DFT results

Task: estimate the DFT-r2SCAN result for an O vacancy holding one H (charge 0; with one electron trapped on metals) in amorphous GaZnO_x (Ga/Zn = 1/1) (remark: not checked against measurements; a learned potential made the glass; such forms are almost never the stable ones; some sites may ionize in a larger cell; some sites aren't minima in HSE06).
Answer: standard deviation of the full EPR spectrum due to In, Ga and H hyperfine coupling, averaged over 33 sites 71.1 mT, rms width of the whole ESR spectrum from In, Ga and H hyperfine splittings (smallest of 33 sites) 2.2 mT, greatest overall electron spin resonance rms line width due to In, Ga and H hyperfine structure among 33 sites 170.2 mT and spread in overall ESR rms width from combined In, Ga and H hfs (1σ over 33 sites) 48.8 mT